Computed values

Compound, Case, Method, Remark, Result
interstitial O near the a-HfO₂/a-SiO₂ interface, "host a-HfO₂, depth from interface 1: 6.0 Å, bonded neighbors: 2 O at q = +2, 3 Hf at q = -2", HSE06, one site in one model; this method missed its lab check, "ε(+2/+1) − E_VBM, a-HfO₂ 1.35 eV; E_CBM(a-HfO₂) − ε(+2/+1) 4.20 eV; ε(+2/+1) − E_VBM, a-SiO₂ 2.08 eV; E_CBM(a-SiO₂) − ε(+2/+1) 5.39 eV; ε(+1/0) − E_VBM, a-HfO₂ 1.42 eV; E_CBM(a-HfO₂) − ε(+1/0) 4.14 eV"
an O vacancy near the interface of amorphous HfO2 on amorphous Al2O3, "1.9 Å into the amorphous Al2O3 from interface 1, at a site bonded to 3 Al", TASK, one site in one model; a metastable level in HSE06; not converged with the cell's size; a lower structure may be missing; the same calculation in HSE06 missed its lab check, "ε(+2/+1) − E_VBM, a-HfO₂ 3.85 eV"